{"formula": "ZnKP", "sg": "P63/mmc, no. 194", "xc": "DFT-r2SCAN", "energy of formation [eV per atom]": -0.6}
{"formula": "BiSb3Se6", "sg": "Pm, no. 6", "xc": "r²SCAN+D3(BJ)", "energy of formation [eV per atom]": -0.3}
{"formula": "L12 Cu3Ag", "sg": "Pm-3m, no. 221", "xc": "DFT-PBEsol", "energy of formation [eV per atom]": 0.1}
{"formula": "AuPtZn2Ba", "sg": "I4mm, no. 107", "xc": "r²SCAN+SOC", "energy of formation [eV per atom]": -0.6}
{"formula": "LiCsS", "sg": "P4/nmm, no. 129", "xc": "DFT-HSE06", "energy of formation [eV per atom]": -1.3}
{"formula": "Ag2Zn4La", "sg": "I4/mmm, no. 139", "xc": "PET-OMAD-S (machine-learned potential)", "energy of formation [eV per atom]": -0.2}
{"formula": "TlAsS2", "sg": "R3m, no. 160", "xc": "r²SCAN+SOC", "energy of formation [eV per atom]": -0.2}
{"formula": "BiCa2Sb2", "sg": "Immm, no. 71", "xc": "optB88-vdW", "energy of formation [eV per atom]": -0.7}
{"formula": "magnesium metastannate", "sg": "Pnma, no. 62", "xc": "DFT-HSE06", "energy of formation [eV per atom]": -2.1}
{"formula": "PdPtMgSi", "sg": "F-43m, no. 216", "xc": "SevenNet-l3i5 (machine-learned potential)", "energy of formation [eV per atom]": -0.6}
{"formula": "Ag4Mg2Ca", "sg": "I4/mmm, no. 139", "xc": "DFT-PBEsol", "energy of formation [eV per atom]": -0.2}
{"formula": "Ba2ZrTiO6", "sg": "Fm-3m", "xc": "DFT-r2SCAN", "energy of formation [eV per atom]": -3.5}
{"formula": "AgCuIn4", "sg": "P4/mmm", "xc": "DFT (LDA)", "energy of formation [eV per atom]": -0.1}
{"formula": "Rb2SO2F4", "sg": "I4/mmm", "xc": "MS-PBEl", "energy of formation [eV per atom]": -1.8}
{"formula": "InAlS2", "sg": "I4/mcm", "xc": "LAK", "remark": "doubtful: it includes the strain energy of another functional's geometry", "energy of formation [eV per atom]": -1.1}
{"formula": "Cu2VMoGe4", "sg": "P4mm, no. 99", "xc": "PET-OMAD-S (machine-learned potential)", "energy of formation [eV per atom]": -0.2}
{"formula": "B7P2As3Sb2", "sg": "R3m, no. 160", "xc": "PET-OMAD-S+D3(BJ) (machine-learned potential)", "energy of formation [eV per atom]": 0.0}
{"formula": "Al8Ni3Co", "sg": "Pm-3m, no. 221", "xc": "DFT-HSE06", "energy of formation [eV per atom]": -0.4}
{"formula": "Ga5InP3Sb3", "sg": "P3m1, no. 156", "xc": "r²SCAN+SOC", "remark": "doubtful: it includes the strain energy of another functional's geometry", "energy of formation [eV per atom]": -0.2}
{"formula": "Ni6BSi2", "sg": "P-62m", "xc": "BLYP", "remark": "doubtful: it includes the strain energy of another functional's geometry", "energy of formation [eV per atom]": -0.3}
{"formula": "ordered Zr1.5Ti1.5Te2", "sg": "Amm2, no. 38", "xc": "optB88-vdW", "remark": "doubtful: it includes the strain energy of another functional's geometry", "energy of formation [eV per atom]": -0.6}
{"formula": "ZnFe2Y", "sg": "R3m, no. 160", "xc": "PET-OMat-S (machine-learned potential)", "energy of formation [eV per atom]": -0.1}
{"formula": "GaB2As3", "sg": "P3m1", "xc": "DFT-PBEsol", "energy of formation [eV per atom]": 0.1}
{"formula": "Ti2ZrScP2", "sg": "I4mm, no. 107", "xc": "DFT-HSE06", "energy of formation [eV per atom]": -1.3}
{"formula": "Mg3Y6Cu2Ni", "sg": "Cmmm", "xc": "DFT-PBEsol", "energy of formation [eV per atom]": -0.2}
{"formula": "Li2Ag3NaSb2", "sg": "P3m1, no. 156", "xc": "DFT-r2SCAN", "energy of formation [eV per atom]": -0.3}
{"formula": "ZrZnCu2Se4", "sg": "I-42m, no. 121", "xc": "DFT (LDA)", "remark": "doubtful: it includes the strain energy of another functional's geometry", "energy of formation [eV per atom]": -0.6}
{"formula": "sodium hexafluorostannate(IV)", "sg": "P-31m, no. 162", "xc": "DFT (LDA)", "remark": "doubtful: it includes the strain energy of another functional's geometry", "energy of formation [eV per atom]": -2.8}
{"formula": "quaternary Heusler SnNiCoMn", "xc": "DFT-r2SCAN", "energy of formation [eV per atom]": -0.2}
{"formula": "Bi3AsS3Te3", "sg": "Pm, no. 6", "xc": "HSE06+D3(BJ)", "energy of formation [eV per atom]": -0.3}
{"formula": "CoRuVSi3", "sg": "R3m, no. 160", "xc": "SevenNet-0 (machine-learned potential)", "energy of formation [eV per atom]": -0.3}
{"formula": "Ga4Si3GeTe4", "sg": "Cm", "xc": "r²SCAN+rVV10", "energy of formation [eV per atom]": -0.3}